Compound	Functional	Remark	Result
gas-phase reaction IrF5 + H2 → IrHF4 + HF	transition-state theory on CCSD(T)//PBE0-D3(BJ)	not checked against measurements; oxidative addition wasn't searched	decadic logarithm of the rate per molecule (s⁻¹) at T = 200 °C with 100 Pa of the co-reactant 2.7; decadic logarithm of the rate per molecule (s⁻¹) at T = 300 °C with 100 Pa of the co-reactant 2.8; decadic logarithm of the rate per molecule (s⁻¹) at T = 400 °C with 100 Pa of the co-reactant 2.9
the gas-phase reaction Ge(OMe)4 + H2O → Ge(OH)(OMe)3 + MeOH	transition-state theory on ωB97M(2)//PBE0-D3(BJ)	not checked against measurements; the barrier from the reactants' complex may be much higher	decadic logarithm of the rate per molecule (s⁻¹) at T = 200 °C with 100 Pa of the co-reactant -4.5; decadic logarithm of the rate per molecule (s⁻¹) at T = 300 °C with 100 Pa of the co-reactant -3.3; decadic logarithm of the rate per molecule (s⁻¹) at T = 400 °C with 100 Pa of the co-reactant -2.5
gas-phase reaction VCl4 + H2O → VCl3(OH) + HCl	transition-state theory on PBE0-D3(BJ)	not checked against measurements; the barrier from the reactants' complex may be much higher	decadic logarithm of the rate per molecule (s⁻¹) at T = 200 °C with 100 Pa of the co-reactant -0.9; decadic logarithm of the rate per molecule (s⁻¹) at T = 300 °C with 100 Pa of the co-reactant -0.2; decadic logarithm of the rate per molecule (s⁻¹) at T = 400 °C with 100 Pa of the co-reactant 0.3
gas-phase reaction Mo(NMe2)4 + HF → MoF(NMe2)3 + HNMe2	transition-state theory on ωB97M-V	not checked against measurements; the reactants first form a complex; a lower saddle may have been missed; the barrier from the reactants' complex may be much higher; at the collision or kT/h limit	decadic logarithm of the rate per molecule (s⁻¹) at T = 200 °C with 100 Pa of the co-reactant 6.9